Simulation summary

Pd1 Sn2 Sr1 Zn1, (100) thin film, around 9 Å in thickness, indices relative to the ordered structure's axes, outermost Pd exchanged for Ni by r²SCAN → density of states within about 0.2 eV of the Fermi level 0.520 states/eV per atom
Ti2NbSi6 (C222), Bi substituting for Si (14-fold site), 1 in 24 by PET-MAD-S 1.6 (machine-learned potential) → substitution energy 2.47 eV
PbSb2O6-type MnSb2O6, (11-20) facet, 5.2 Å thick film by r²SCAN (remark: doubtful: the cell's symmetry or starting geometry may have kept it from a lower structure) → ionization potential 6.04 eV
Ba1 Mg5 Pt2 (Immm, no. 71) by r²SCAN → lattice constant a 4.367 Å, lattice constant b 8.148 Å, lattice constant c 10.61 Å, density 5.713 g/cm³, mean distance to the nearest neighbour 2.775 Å, shortest distance between two atoms 2.589 Å
Ni1 Pt1 Y1 (P31m, no. 157), substitutional Fe impurity at the Ni site (FeNi) (next to 6 Pt and 3 Y), 1 out of 9 by r²SCAN → density of states within about 0.4 eV of the Fermi level 0.682 states/eV per atom, spin polarisation near the Fermi level -15.15 %, net spin moment of the cell 2.954 μB, largest spin moment on one atom 3.003 μB
Cd1 Pb1 Se4 Sn2 (P2/m, no. 10), neutral Cd antisite on the Sn site (CdSn) (site 2 of 2), 32 atoms/cell by r²SCAN → mean outward shift of the defect site's first shell of neighbours -0.080 Å, largest shift of a host atom 0.301 Å
Cd3 La1 Mg2 (Amm2, no. 38) by r²SCAN → density 5.875 g/cm³, mean distance to the nearest neighbour 3.043 Å, lattice constant a 4.921 Å, lattice constant b 4.856 Å, lattice constant c 12.41 Å, mean distance from La to its 14 nearest neighbours 3.444 Å
Ba3Sc2ZrO9 (P-3m1), Ti substituting for Sc, 1 in 4 by HSE (remark: doubtful: it includes the strain energy of another functional's geometry) → substitution energy -3.21 eV
LuFeNO (P4/mmm) by vdW-DF → density of states within about 0.2 eV of the Fermi level 0.698 states/eV per atom, mean Fermi velocity 2.361 10⁵ m/s, spin polarisation near the Fermi level -73.17 %, largest spin moment on one atom 3.356 μB
As7 Ga3 In4 (Cm, no. 8) by r2SCANh → calculated widest gap near the Fermi level 0.749 eV, calculated gap between filled and empty levels 0.749 eV
Al6 Ga2 N7 P1 (P3m1, no. 156) by HISS → density of states within about 0.4 eV of the Fermi level 0.033 states/eV per atom
CsCl-type RuSi (Pm-3m), Sb substituting for Ru, 1 in 16 by AM05 (remark: doubtful: it includes the strain energy of another functional's geometry) → substitution energy 6.30 eV
Al6 Co5 Fe1 (Cmmm, no. 65), (010) facet, 12.0 Å thick film by HISS → calculated band gap 0.00 eV
InGaAl3As5 (Cm), neutral As vacancy (site 2 of 5), 30-atom cell by r²SCAN → mean outward shift of the defect site's first shell of neighbours -0.168 Å, largest shift of a host atom 0.693 Å
ordered GaSe0.5S0.5 (Pm, no. 6) by r2SCAN+rVV10 (remark: doubtful) → mean electron effective mass 0.40 electron masses
In7 Te10 (R32, no. 155), substitutional Ti impurity at the In site (TiIn) (site 1 of 3), 1 out of 14 by r²SCAN → lattice constant a 15.29 Å, lattice constant c 19.13 Å, mean distance from the doped site to its 4 nearest neighbours 2.732 Å, change in volume per atom -0.193 %